crystal  system  theory  remark  result
ZnSe  complex formed by Zn-site Li and Zn-site Li (Li_Zn–Li_Zn), charge 0, Cs symmetry, local vibrational mode: the 3rd highest of 4  PBEsol at r²SCAN's lattice  -  harmonic vibrational frequency (64-site supercell, single k-point) 413 cm-1
amorphous InZnO_x (In/Zn = 5/1)  In atom (bonded to 4 O; 3.24 Å from the defect) at an O vacancy (charge +2; the missing O was bonded to 3 In; nearest metals In at 2.3 Å, In at 2.5 Å, In at 2.8 Å, In at 3.2 Å and In at 3.2 Å)  r2SCAN  such values missed their lab check, which had only other elements; a learned potential made the glass  ¹¹⁵In quadrupolar coupling constant C_Q 261 MHz; η (EFG) 0.56
clean Y2O3(111), bixbyite (D5_3) structure  reaction YCl3* + CO(g) → YCl3(CO)* at a top Y atom (originally bonded to 5 O), 1.94 nm² surface cell  RPBE//r²SCAN+rVV10  not checked against measurements; a state may be metastable  reaction energy of the ligand's uptake 0.23 eV
GaP  complex formed by Ga-site Zn and Ga-site Cd (Zn_Ga–Cd_Ga), charge -1, spin 1/2, about Cs symmetry, nucleus: P with 2 Ga at 2.31 Å, 1 Zn at 2.36 Å and 1 Cd at 2.55 Å, with the most spin  HSE06  the isotropic part lacks core polarization  isotropic hfcc a(³¹P) 64.7 MHz; axial hyperfine parameter b of phosphorus-31 (with A∥ = a + 2b) 122 MHz
clean Ge(100) surface with the p(2×2) buckled-dimer reconstruction  recoil ejection of Ge from the surface, cell 1.28 nm², 0 K, top Ge atom (the highest in the slab, 3 Ge-Ge bonds to the surface) recoiling with 11.08 eV at 50° from the outward normal, azimuth random and open, single trajectory  r²SCAN molecular dynamics  -  outward normal displacement of Ge at t = 158.71 fs 3.52 Å; outward normal displacement of Ge at t = 201.64 fs 4.02 Å
isolated Cr adatom at the A step of stepped Rh(111) (square microfacet)  -  PBEsol  -  d(Rh)_min at the bottom of the step 2.40 Å; q_Bader at the step foot 0.78 e; magnitude of the Hirshfeld spin moment at the step's foot 2.78 μ_B
the reaction Si2H6* → SiH3SiH2* + H* on Ru(0001) precovered with 11.8 F per nm²  1.02 nm² cell  harmonic transition-state theory on r²SCAN+rVV10//rev-vdW-DF2  the same calculation in rev-vdW-DF2 missed its lab check on clean surfaces' barriers; it may split as it lands; the barrier may be too high, as the path starts above the reactants' lowest state; an earlier saddle may be higher  log10 of the forward rate constant in s⁻¹ at 200 °C 10.7; log10 of the forward rate constant in s⁻¹ at 300 °C 11.3; log10 of the forward rate constant in s⁻¹ at 400 °C 11.7
DB_In (back bonds to 2 P + 1 O) near the Al2O3/InP interface on the In-terminated (001) face of InP  0.4 Å into the InP from interface 2, the lower cation-terminated (001) face of InP against Al2O3, total charge 0, reaction: In-H + H2O → In-OH + H2  r²SCAN + harmonic transition-state theory  one path at one site in one model; an end point may not be fully relaxed; the path dips below its start; only H's modes are counted; no tunnelling; not checked against measurements  forward H/D kinetic isotope effect at 125 °C 2.7; forward H/D kinetic isotope effect at 400 °C 1.9